Simulation summary

## the reaction SiH3* → SiH2* + H* on Ni(111)
harmonic transition-state theory on optB88-vdW//rev-vdW-DF2 results
remark: the same calculation in rev-vdW-DF2 missed its lab check on barriers
log10 of the backward rate constant in site⁻¹ s⁻¹ at 300 °C and unit coverages: 10.6

## reaction between adsorbed TiF$_{4}$ and adsorbed H giving adsorbed TiF$_{3}$ and adsorbed HF on Si-terminated C49-TiSi$_{2}$(021) (indexed with a < c < b)
harmonic transition-state theory on rev-vdW-DF2 results
remark: this method missed its lab check on barriers; the surface itself rearranges; only an estimate, as no saddle converged
log10 of the backward rate constant in site⁻¹ s⁻¹ at 300 °C and unit coverages: 3.7

## AlH$_{3}$F(ads) → AlH$_{2}$F(ads) + H(ads) on IrAl(110) with mixed Al/Ir termination
harmonic transition-state theory on rev-vdW-DF2 results
remark: this method missed its lab check on barriers; a bond is so stretched that an adsorbate may be little more than its pieces; the barrier may be too low, as DFT didn't follow the whole path
log10 of the backward rate constant in site⁻¹ s⁻¹ at 300 °C and unit coverages: 6.8

## reaction Rh(CH3CH(CH2)CH3)(PF3)2* → Rh(CH3C(CH2)CH3)(PF3)2* + H* on Al/Rh-terminated RhAl(110)
harmonic transition-state theory on r2SCAN+rVV10//rev-vdW-DF2 results
remark: the same calculation in rev-vdW-DF2 missed its lab check on barriers; a bond is so stretched that an adsorbate may be little more than its pieces; further bonds break past the saddle
log10 of the backward rate constant in site⁻¹ s⁻¹ at 300 °C and unit coverages: 4.0

## the reaction MoOI4* → MoOI3* + I* on Mo(321)
harmonic transition-state theory on optB88-vdW//rev-vdW-DF2 results
remark: the same calculation in rev-vdW-DF2 missed its lab check on barriers; a pose with a barely broken bond is lower
log10 of the backward rate constant in site⁻¹ s⁻¹ at 300 °C and unit coverages: -4.5

## elementary step *SiCl$_{3}$OC(CH$_{3}$)(CHC(CH$_{3}$)(O)) → *acac + *SiCl$_{3}$ over Si-terminated RhSi(011) (MnP-type cell with b < a < c), acac: acetylacetonate
harmonic transition-state theory on RPBE//rev-vdW-DF2 results
log10 of the backward rate constant in site⁻¹ s⁻¹ at 300 °C and unit coverages: -1.2
log10 of the fraction of gas-phase collisions with the surface that lead to reaction at 300 °C: -18.6

## loss of one F atom from adsorbed SiHF$_{3}$ to the W(110) surface, leaving SiHF$_{2}$* and F*
harmonic transition-state theory on RPBE//rev-vdW-DF2 results
remark: it probably has a faster way to split; the saddle is mainly another motion than the bond's breaking
log10 of the backward rate constant in site⁻¹ s⁻¹ at 300 °C and unit coverages: -0.4
log10 of the fraction of gas-phase collisions with the surface that lead to reaction at 300 °C: -10.5

## the reaction SiF3I* → SiF3* + I* on Si-terminated hexagonal MoSi2(10-11)
harmonic transition-state theory on r2SCAN+rVV10//rev-vdW-DF2 results
remark: the same calculation in rev-vdW-DF2 missed its lab check on barriers; the surface itself rearranges
log10 of the backward rate constant in site⁻¹ s⁻¹ at 300 °C and unit coverages: -2.8

## the reaction cyclo[C(CH2CH3)(SiH)CHCHCHCH]* → cyclo[C(CH2CH3)(Si)CHCHCHCH]* + H* on Ni/Si-terminated NiSi(111)
harmonic transition-state theory on optB88-vdW//rev-vdW-DF2 results
remark: the same calculation in rev-vdW-DF2 missed its lab check on barriers
log10 of the backward rate constant in site⁻¹ s⁻¹ at 300 °C and unit coverages: 4.5

## formation of CH$_{2}$OH* and H* from CH$_{3}$OH* on the Mo/N-terminated β-Mo$_{2}$N(001) slab
harmonic transition-state theory on optB88-vdW//rev-vdW-DF2 results
remark: the same calculation in rev-vdW-DF2 missed its lab check on barriers; the program warned about an electronic state
log10 of the backward rate constant in site⁻¹ s⁻¹ at 300 °C and unit coverages: 3.7

## the reaction chain-C6* → 2 CCC* on Al-terminated θ-CuAl2(001), chain-C6: a chain of bare carbon atoms
harmonic transition-state theory on optB88-vdW//rev-vdW-DF2 results
remark: the same calculation in rev-vdW-DF2 missed its lab check on barriers; the surface itself rearranges; a much lower path may exist
log10 of the backward rate constant in site⁻¹ s⁻¹ at 300 °C and unit coverages: 0.8

## CCHCC* fragmentation step giving CHC* + C2* on a CoAl(110) slab with an Al/Co mixed termination
harmonic transition-state theory on RPBE//rev-vdW-DF2 results
remark: the program warned about an electronic state
log10 of the backward rate constant in site⁻¹ s⁻¹ at 300 °C and unit coverages: 6.8

## the reaction Co(iPr-dad)2* → Co(CH3CH(CH3)NCHCNCH(CH3)CH3)(iPr-dad)* + H* on Co/Si-terminated CoSi(100), iPr-dad: 1,4-diisopropyl-1,4-diazabutadiene
harmonic transition-state theory on rev-vdW-DF2 results
remark: this method missed its lab check on barriers
log10 of the backward rate constant in site⁻¹ s⁻¹ at 300 °C and unit coverages: -10.3
log10 of the fraction of gas-phase collisions with the surface that lead to reaction at 300 °C: 0.0

## the reaction Rh(CO)4* → Rh(CO)3* + CO* on Rh(111) precovered with 4.0 O per nm², 1.01 nm² cell
harmonic transition-state theory on RPBE//rev-vdW-DF2 results
remark: the layer rearranges into a higher form than its reference, and a lower one may exist; the search may have missed a lower arrangement of the layer
log10 of the backward rate constant in site⁻¹ s⁻¹ at 300 °C and unit coverages: 9.1

## reaction Al(CH3CH(CH3)O)(C2H5)2* → Al(CH3CH(CH3)O)(C2H5)* + C2H5* on Al-terminated Al3Ti(110)
harmonic transition-state theory on r2SCAN+rVV10//rev-vdW-DF2 results
remark: the same calculation in rev-vdW-DF2 missed its lab check on barriers; no saddle, as the path falls straight to the products; a reactant or product has no intact minimum
log10 of the backward rate constant in site⁻¹ s⁻¹ at 300 °C and unit coverages: 11.0

## cleavage of iodine from surface-bound SiI$_{3}$, with SiI$_{2}$ and I both staying adsorbed, on TaSi$_{2}$(10$\bar{1}$2) terminated by silicon
harmonic transition-state theory on rev-vdW-DF2 results
remark: this method missed its lab check on barriers; the surface itself rearranges
log10 of the backward rate constant in site⁻¹ s⁻¹ at 300 °C and unit coverages: 8.1